Calculations on vacancy-mediated molybdenum diffusion in nickel monosilicide (NiSi) (Pnma) (Ni sublattice, paired with V_Ni, lattice parameters b < a < c) with optB86b-vdW on r2SCAN geometries (remark: not checked against measurements; activation energies built on it missed their lab check) yield a migration energy along [010] of 1.93 eV, an upper bound on the migration barrier for three-dimensional diffusion of 2.49 eV and a highest saddle-point energy for solute jumps, relative to the most stable solute–vacancy pair of 1.92 eV.
Calculations on diffusion of the pair of substitutional Al and a vacancy on Ti sites along the Σ3 (112)[1-10] symmetric tilt grain boundary in rock-salt TiN with RPBE (remark: not checked against measurements) yield a migration barrier along [1$\bar{1}$0] of 2.03 eV, a migration barrier along [11$\bar{1}$] of 3.84 eV, a lowest activation energy for migration along the boundary minus that in the bulk of -1.45 eV and a migration barrier in the easiest direction minus the bulk's, plus the segregation energy of -1.90 eV.